First-principles data

| compound | space group | case | functional | result |
|---|---|---|---|---|
| Ti2OS2 | P-6m2 | (11-20) surface, 8.4 Å film | SevenNet-l3i5 (machine-learned potential) | surface energy per unit area 1.07 J/m2 |
| tetragonal Ti-Co-Ga compound TiCoGa5 | P4/mmm, tetragonal | W at the Ti position, site fraction 1/4 | GGA-PBE | density of states within about 0.4 eV of the Fermi energy 0.511 states/eV per atom |